Calculations on an ordered Hf0.5Ti0.5O2(001) slab [P2/c] (7.7 Å thick film) with revPBE yield a calculated energy gap of 2.20 eV. In the lab, Hf0.5Ti0.5O2 (orthorhombic, Pbcn) shows an optical gap of 3.42 eV (film, annealed, indirect allowed transition, XPS Hf:Ti 0.38:0.62, optical absorption). With PBEsol, we obtain for HfPtSi2 [Pmc21] a volume per atom of 16.0 Å³/atom. With optB88-vdW, we obtain for the tantalum tungsten molybdenum sulfide TaW2MoS8 [P3m1] a density of states N(E) averaged over approximately EF ± 0.4 eV of 0.173 states/eV per atom. Calculations on the (110) surface of CsI [Fm-3m] (8.3 Å film) with HSE06@PBE yield an E_vac − E_VBM of 5.65 eV. In experiments on CsI (Pm-3m), the ionisation energy is 6.45 eV (photoelectric threshold). With MACE-MPA-0 (machine-learned potential), we obtain for an intermetallic PtCdPb(110) slab [F-43m] (9.2 Å thick film) a γ_surf of 0.53 J m-2. With LDA, we obtain for the neutral Te(Mo) defect (site 4 of 4) in ordered MoSe1.75Te0.25 [P3m1] (48-atom host supercell, chemical potentials taken from the elemental phases) (remark: doubtful: it includes the strain energy of another functional's geometry) an E_form of 5.31 eV. With LDA, we obtain for the (100) surface of MnCoAs [Pmm2] (12.4 Å film) an electron work function of 4.21 eV. Calculations on an ordered Sc0.5Al0.5N(10-10) slab [R-3m] (3.5 Å thick film) with HSE06 yield a calculated energy gap of 2.34 eV. With AM05, we obtain for WMoSi4 [C2/m] (remark: doubtful: it includes the strain energy of another functional's geometry) an E_f of -0.58 eV/atom. Calculations on ordered KTa0.5Nb0.5O3 [Fm-3m] with r²SCAN yield a volume per atom of 12.8 Å³/atom. Calculations on the (010) facet of titanium platinum silicide TiPtSi [Pnma] (5.7 Å thick film) with optB88-vdW yield a calculated energy gap of 0.00 eV. Calculations on Pt [Fm-3m] with LDA (VWN) (remark: doubtful) yield a density of states N(E) averaged over approximately EF ± 0.4 eV of 1.565 states/eV per atom. Calculations on a FeB-type TiSi(010) slab [Pnma] (3.6 Å thick film) with LDA yield a mean nearest-neighbour (NN) spacing of 2.455 angstrom, a slab thickness between the outermost nuclei of 2.082 angstrom and a separation of the closest pair of atoms of 2.370 angstrom. With PBEsol, we obtain for a pyrite-type SiP2(001) slab (8.5 Å thick film) a γ_surf of 0.74 J m-2. With PET-OMAD-S (machine-learned potential), we obtain for the tin lead germanide SnPb3Ge4 [I-42m] a bulk elastic modulus of 43 GPa. With PBEsol, we obtain for ordered GaP0.4As0.4Sb0.2 [I-4m2] a volume per atom of 22.7 Å³/atom. Calculations on BiSb3Se3Te3 [Pm] with PET-MAD-S 1.6+D3(BJ) (machine-learned potential) yield an E_f of -0.27 eV/atom. With PBEsol, we obtain for an intermetallic Co2AgCu(010) slab [Cm] (5.2 Å thick film) a density of states N(E) averaged over approximately EF ± 0.2 eV of 1.015 states/eV per atom, a spin polarization near EF of -67.20 % and a maximum local spin moment of 1.809 μ_B. With PBE, we obtain for a marcasite-type RuSb2(010) slab [Pnnm] (10.0 Å thick film) an electron work function of 4.58 eV. Calculations on the cesium silver iodide CsAg2I3 [Cmcm] with PBEsol yield a lattice constant a of 11.32 angstrom, a length of lattice vector b of 13.96 angstrom and a unit cell dimension c of 5.851 angstrom. With SevenNet-0 (machine-learned potential), we obtain for HFeSe2 [Pnma] (remark: without LO-TO splitting) an ω_max(Γ) of 1819 cm⁻¹. With MACE-MPA-0 (machine-learned potential), we obtain for the (100) surface of Pt2Mo-type VNi2 [Immm] (6.2 Å film) a γ_surf of 2.57 J m-2. With r²SCAN, we obtain for the (110) surface of zinc-blende GaP [F-43m] (9.7 Å film) an EA of 4.29 eV. As measured, the (110) surface of GaP (F-43m) has an electron affinity of 3.45 eV (single crystal, (110) face, cleaved surface, approximate preliminary value, photoemission). Calculations on an ordered Hf0.25Zr0.75(11-20) slab [P-6m2] (4.8 Å thick film) with PBE yield a density of states N(E) averaged over approximately EF ± 0.2 eV of 1.522 states/eV per atom.